First-principles data

When a wurtzite AlN(0001) film sandwiched between two Pd(001) electrodes under short-circuit boundary conditions (monodomain ferroelectric 8 cation layers thick, fcc Pd constrained to its in-plane lattice, abrupt interfaces) is calculated with r2SCAN+rVV10 (remark: not checked against measurements), the bulk-normalized out-of-plane polarization at the film's midplane is 99 %.